First-principles data

According to r2SCAN+D4, Mg6SSe5 (C2/m, monoclinic) has a mh* (harmonic average over directions) of 0.425 m_e.
According to GAM, LiIn2PS2 (I-4m2, tetragonal) has a mh* (harmonic average over directions) of 0.487 m_e.
According to r²SCAN, CdMgAsO4F (C2/c) (remark: doubtful) has a mh* (harmonic average over directions) of 4.620 m_e.
At the PBEsol level, CuIn4AlTe8 (P-42m, tetragonal) shows a mh* (harmonic average over directions) of 0.164 m_e, a Voigt–Reuss–Hill shear modulus of 15.46 GPa, a Young's modulus (Voigt–Reuss–Hill average) of 39.29 GPa, an elastic stiffness c11 of 40.96 GPa and an elastic stiffness c12 of 20.04 GPa.
At the PBEsol level, Mg3ZnSe4 (P-43m) shows a mh* (harmonic average over directions) of 0.415 m_e, a Voigt–Reuss–Hill shear modulus of 17.07 GPa, a Young's modulus (Voigt–Reuss–Hill average) of 46.12 GPa, a maximum phonon frequency at Γ (simulation cell) of 305.0 cm^-1, a mixing enthalpy with respect to F-43m ZnSe and F-43m MgSe of 11.88 meV atom⁻¹ and a Voigt-Reuss-Hill Poisson ratio ν_VRH of 0.351.
At the r²SCAN level, Sr4Au4As3P (Imm2, orthorhombic) shows a mh* (harmonic average over directions) of 0.140 m_e.
According to r²SCAN, K4PdPtS4 (Cm, monoclinic) (remark: doubtful) has a mh* (harmonic average over directions) of 1.428 m_e.
At the PBEsol level, Sn2Ge3SiN8 (R3m, rhombohedral) (remark: doubtful) shows a mh* (harmonic average over directions) of 1.435 m_e.
At the BEEF-vdW level, In2AlGaS4 (I-42m, tetragonal) shows a mh* (harmonic average over directions) of 0.548 m_e.
At the r²SCAN level, KAuCl2 (P63/mmc, hexagonal) (remark: doubtful) shows a mh* (harmonic average over directions) of 2.328 m_e.
According to BLYP, AgTlGeCl6 (P312, trigonal) has a mh* (harmonic average over directions) of 1.846 m_e.
At the PBEsol level, CsKAuP (Ama2, orthorhombic) (remark: doubtful: two programs disagree under PBEsol) shows a mh* (harmonic average over directions) of 1.650 m_e.
At the PBEsol level, MgCuInS3 (Cm, monoclinic) (remark: doubtful) shows a mh* (harmonic average over directions) of 0.363 m_e.
According to SCAN+rVV10, CsK4ClI4 (Immm, orthorhombic) has a mh* (harmonic average over directions) of 1.218 m_e.
At the PBEsol level, SrSnSSe (Pmm2) (remark: doubtful: the gap is so narrow that the bands may be inverted) shows a mh* (harmonic average over directions) of 0.076 m_e.
At the r2SCAN+D3(BJ) level, Ga2Al2Te3S3 (Cm) shows a mh* (harmonic average over directions) of 0.508 m_e, a maximum phonon frequency at Γ (simulation cell) of 384.8 cm^-1 and a mixing enthalpy with respect to Cmc21 GaAlS3 and Cmc21 GaAlTe3 of 49.45 meV atom⁻¹.
At the r2SCAN+D3(BJ) level, AlGaTe2 (Cm) shows a mh* (harmonic average over directions) of 0.591 m_e, a maximum phonon frequency at Γ (simulation cell) of 384.2 cm^-1 and a mixing enthalpy with respect to C2/m GaTe and C2/m AlTe of -13.05 meV atom⁻¹.
At the PBEsol level, Ba3S2Se (P-3m1, trigonal) shows a mh* (harmonic average over directions) of 0.541 m_e, a Voigt–Reuss–Hill shear modulus of 24.84 GPa, a Young's modulus (Voigt–Reuss–Hill average) of 62.82 GPa, an elastic stiffness c11 of 75.58 GPa and an elastic stiffness c12 of 24.76 GPa.
At the HSE06 level, CdMnTe2 (Pmm2, orthorhombic) (remark: not the ground state) shows a mh* (harmonic average over directions) of 0.244 m_e and a maximum site-projected spin moment of 4.692 Bohr magnetons.
At the r²SCAN level, Fr2AsCl5 (I4mm, tetragonal) shows a mh* (harmonic average over directions) of 2.878 m_e.
According to OFR2, Ba2AlTaO6 (barium aluminum tantalate) (Fm-3m, cubic) (remark: doubtful) has a mh* (harmonic average over directions) of 1.205 m_e.
According to LDA, YInSi2O7 (C2, monoclinic) has a mh* (harmonic average over directions) of 2.553 m_e.
At the vdW-DF level, BaCaN12 (Pm, monoclinic) (remark: doubtful) shows a mh* (harmonic average over directions) of 6.438 m_e.
According to r2SCAN+D3(BJ)-ATM, AgBF4 (silver(I) tetrafluoroborate) (Cmcm, orthorhombic) (remark: doubtful) has a mh* (harmonic average over directions) of 5.039 m_e.